[DFT-PBEsol] CdHg3Te4 in P-4m2, +3% shear strain between [100] and [001] (remark: without LO-TO splitting): highest optical phonon frequency at Γ = 146 cm-1
[GFN1-xTB (tight binding)] orthorhombic Ga₄PAs₃ in Amm2, #38, -1.5% biaxial strain in the (001) plane (remark: without LO-TO splitting): highest optical phonon frequency at Γ = 300 cm-1
[SevenNet-0 (machine-learned potential)] MgSnZn2O4 in P-42m (remark: without LO-TO splitting): highest optical phonon frequency at Γ = 440 cm-1
[MACE-MPA-0 (machine-learned potential)] rhombohedral In₃ScO₆ in R3, #146 (remark: without LO-TO splitting): highest optical phonon frequency at Γ = 584 cm-1
[DFT (LDA)] rhombohedral Cd₂SSe in R3m, #160 (remark: without LO-TO splitting): highest optical phonon frequency at Γ = 282 cm-1
[PET-OMAD-S (machine-learned potential)] W₂Se₃S, sheet (remark: without LO-TO splitting): highest optical phonon frequency at Γ = 392 cm-1
[SevenNet-0 (machine-learned potential)] cubic BaZnFeH₆ in F4̄3m, #216 (remark: without LO-TO splitting): highest optical phonon frequency at Γ = 1639 cm-1
[PET-OMAD-S (machine-learned potential)] W2AlN3 in P3m1 (remark: without LO-TO splitting): highest optical phonon frequency at Γ = 959 cm-1
[DFT-PBE] monoclinic Sn₄SeSTe₂ in P2/m, #10 (remark: without LO-TO splitting): highest optical phonon frequency at Γ = 146 cm-1
[DFT-PBEsol] cubic SrCa₃F₈ in Pm3̄m, #221, +2% uniaxial strain along [111] (remark: without LO-TO splitting): highest optical phonon frequency at Γ = 390 cm-1
[DFT (LDA)] alpha-Ti, +1.5% uniaxial strain along [1-100], other dimensions held (remark: without LO-TO splitting): highest optical phonon frequency at Γ = 196 cm-1
[PET-OMAD-S (machine-learned potential)] orthorhombic Ga₃AsSb₂ in Imm2, #44, -2.4% uniaxial strain along [100] (remark: without LO-TO splitting): highest optical phonon frequency at Γ = 247 cm-1
[DFT-PBEsol] NbFeSb in F-43m (remark: without LO-TO splitting): highest optical phonon frequency at Γ = 274 cm-1
[PET-OMat-S (machine-learned potential)] MoSiC2 in P-4m2 (remark: without LO-TO splitting): highest optical phonon frequency at Γ = 684 cm-1
[DFT-PBEsol] In2GaP3 in Imm2 (remark: without LO-TO splitting): highest optical phonon frequency at Γ = 360 cm-1
[CHGNet 0.3.0 (machine-learned potential)] tetragonal PtNiAl₂ in P4/mmm, #123, +1.12% shear strain between [010] and [001] (remark: without LO-TO splitting): highest optical phonon frequency at Γ = 329 cm-1
[DFT-PBE] Ni3Si in Pm-3m, +3.6% biaxial strain in the (111) plane (remark: without LO-TO splitting): highest optical phonon frequency at Γ = 328 cm-1
[Stillinger-Weber (force field)] trigonal Cd₄S₂SeTe in P3m1, #156 (remark: without LO-TO splitting): highest optical phonon frequency at Γ = 356 cm-1
[PET-OMAD-S (machine-learned potential)] tetragonal Ti₂Pt₂SiGe in P4̄m2, #115 (remark: without LO-TO splitting): highest optical phonon frequency at Γ = 341 cm-1
[DFT-PBEsol] rhombohedral MgZnO₂ in R3m, #160, at 0.5 GPa (remark: without LO-TO splitting): highest optical phonon frequency at Γ = 545 cm-1
[MACE-MPA-0 (machine-learned potential)] rhombohedral NaKNb₂O₆ in R3, #146 (remark: without LO-TO splitting): highest optical phonon frequency at Γ = 877 cm-1
[DFT-PBE] B2 AuZn, -2% biaxial strain in the (001) plane (remark: without LO-TO splitting): highest optical phonon frequency at Γ = 138 cm-1
[DFT-r2SCAN] rock salt ScP (remark: without LO-TO splitting): highest optical phonon frequency at Γ = 300 cm-1
[SevenNet-0 (machine-learned potential)] orthorhombic YAlO₃ in Imma, #74 (remark: without LO-TO splitting): highest optical phonon frequency at Γ = 735 cm-1
[DFT-r2SCAN] RuCuAl in F-43m (remark: without LO-TO splitting): highest optical phonon frequency at Γ = 283 cm-1
[PET-OMat-S (machine-learned potential)] trigonal CdHg₇S₆Te₂ in P3m1, #156 (remark: without LO-TO splitting): highest optical phonon frequency at Γ = 265 cm-1
[SevenNet-l3i5 (machine-learned potential)] monoclinic ScYGaN₃ in Cm, #8 (remark: without LO-TO splitting): highest optical phonon frequency at Γ = 649 cm-1
[DFT-PBE] tetragonal LiCuIn₂Se₄ in I4̄, #82, -1.2% biaxial strain in the (001) plane (remark: without LO-TO splitting): highest optical phonon frequency at Γ = 349 cm-1
[DFT-PBEsol] rhombohedral Co₄GeSi₃ in R3, #146 (remark: without LO-TO splitting): highest optical phonon frequency at Γ = 424 cm-1
[DFT-PBE] InSbSTe₂, sheet (remark: without LO-TO splitting): highest optical phonon frequency at Γ = 229 cm-1
[DFT-r2SCAN] C in Fd-3m, +2% biaxial strain in the (001) plane, other dimensions held (remark: without LO-TO splitting): highest optical phonon frequency at Γ = 1283 cm-1; vs measured: unstrained C (diamond, Fd-3m): highest zone-centre phonon 1332 cm⁻¹ (single crystal, T2g, Raman)
[DFT (LDA)] half-Heusler ScNiBi in F4̄3m, #216 (remark: without LO-TO splitting): highest optical phonon frequency at Γ = 224 cm-1